First-principles data

Task: estimate the revPBE+D3 result for zincblende aluminum antimonide.
Answer: ε_inf 11.3
In the lab, it shows an electronic permittivity of 9.88 (zincblende, 300 K).

Q: What does HSE06+D3 give for chalcopyrite AgGaSe2 (space group I-42d)?
A: The ε_inf is 6.92.
Experiment gives AgGaSe2 (I-42d) an electronic permittivity of 6.8 (298 K).

Q: What does DFT (LDA) give for beryllium silicate (space group R-3, no. 148)?
A: The ε_inf is 2.90.

Q: What does PBE+D3 give for huanzalaite (magnesium tungsten oxide)?
A: The ε_inf is 4.37.

Task: estimate the revPBE+D3 result for silver(I) molybdate (space group Fd-3m, no. 227) (remark: D3 may have made this false).
Answer: ε_inf 5.17

Task: estimate the BLYP result for ZnTe (space group F-43m).
Answer: ε_inf 9.67
Measurements on it find an electronic permittivity of 7.3 (cubic, 300 K).

Q: What does HSE06+D3 give for rocksalt calcium selenide (space group Fm-3m, no. 225)?
A: The ε_inf is 5.07.
Measurements on it find an electronic permittivity of 5.1 (rock-salt).

Task: estimate the B3LYP result for rocksalt barium sulphide.
Answer: ε_inf 4.14
In the lab, it shows an electronic permittivity of 4.64 (rock-salt).

Task: estimate the r2SCAN0 result for BaGa2Si2O8 (space group C2/c, no. 15).
Answer: ε_inf 2.54

Q: What does PBE+D3 give for Bi4O3(BO3)2 (space group P21/c, no. 14)?
A: The ε_inf is 5.52.

Task: estimate the r2SCAN+D3 result for inverse perovskite lithium barium fluoride.
Answer: ε_inf 2.52

Q: What does PBE0 give for trirutile-type magnesium tantalate?
A: The ε_inf is 4.33.

Task: estimate the B3LYP result for monoclinic double perovskite Sr2InNbO6.
Answer: ε_inf 4.13

Task: estimate the r2SCAN0 result for potassium chromate(VI) (space group Pnma, no. 62).
Answer: ε_inf 2.57

Task: estimate the DFT-PBEsol result for rutile (titania) (r²SCAN-relaxed geometry) (remark: on the structure from r²SCAN).
Answer: ε_inf 7.92
In experiments on TiO2 (P42/mnm), the electronic permittivity is 7.33 (rutile, low temperature).

Q: What does PBE0 give for cubic zinc(II) selenide?
A: The ε_inf is 6.00.
Measurements on ZnSe (F-43m) find an electronic permittivity of 5.7.